crystal; space group; system; functional; work function [eV]
(10-12) Ti2CuN surface; P6_3/mmc, No. 194; -; r2SCAN; 3.5
(11-20) PrNiHgH2 surface; P6_3/mmc, No. 194; nonmagnetic calculation; r2SCAN; 3.5
(101) La2NiSb surface; Pnma, No. 62; -; r2SCAN; 3.5
(001) BaYPb surface; P4/nmm, No. 129; -; PBE; 1.8
KCu2S2; I4/mmm; (103) surface; PBE; 4.4
(001) BaY4In5 surface; P4/mmm, No. 123; -; PBE; 2.0
(11-20) Pd2Pt3Ga surface; P6_3/mcm, No. 193; -; r2SCAN; 5.2
BaNiGe; Pnma; (103) surface, no spin; r2SCAN; 3.0
(10-1) La2C2Te surface; P2_1/c, No. 14; -; r²SCAN+rVV10; 2.9
(001) BaLuPt surface; P4/nmm, No. 129; -; r²SCAN+rVV10; 2.2
(001) AcZrTa5W3 surface; P4/nmm, No. 129; -; r2SCAN; 3.0
(01-12) HfCu2As2 surface; P-3m1, No. 164; -; r²SCAN+rVV10; 4.5
(31-3) AcPt2Si2 surface; C2/m, No. 12; -; r2SCAN; 3.7
CsSc4Ru2Te2; P4/mmm; (001) surface; PBE; 1.4
(010) TaWMo surface; Fmm2, No. 42; -; r²SCAN+rVV10; 4.8
(110) AcGaSi surface; Cmcm, No. 63; -; r2SCAN; 3.4
(210) CsCl-type LiMg surface; -; -; r²SCAN+rVV10; 3.4
Ba2Pd2Pb; C2/c; (100) surface; r2SCAN; 2.1
(001) Ba3Ca2LaSi3 surface; Pmmn, No. 59; -; PBE; 1.9
(001) LaOs2Si2 surface; I4/mmm, No. 139; -; r2SCAN; 2.0
(321) α-pentatantalum trisilicide surface; -; -; r2SCAN; 4.3
(101) B19 WIr surface; -; -; r2SCAN; 4.6
Zr3Mo2Ga3B; P63/mcm; (10-10) surface; r2SCAN; 5.0
(0001) W2BS2 surface; P6_3/mmc, No. 194; -; r2SCAN; 5.8
ThIr2H2; P6/mmm; (21-31) surface; r²SCAN+rVV10; 3.9
(001) Th2Ru2Al surface; Immm, No. 71; -; r2SCAN; 2.6
(150) beta-ZrNiH surface; Cmcm, No. 63; nonmagnetic calculation; r2SCAN; 3.9
(001) VW surface; P4/nmm, No. 129; -; PBE; 3.8
LiMgPtIn; F-43m; (110) surface; r²SCAN+rVV10; 4.2
(11-20) ThAl2 surface; P6/mmm, No. 191; -; r²SCAN+rVV10; 4.2
(010) Ba5Pd3H2 surface; C2/m, No. 12; -; r2SCAN; 2.2
(010) scandium monogermanide surface; Cmcm, No. 63; -; r2SCAN; 2.8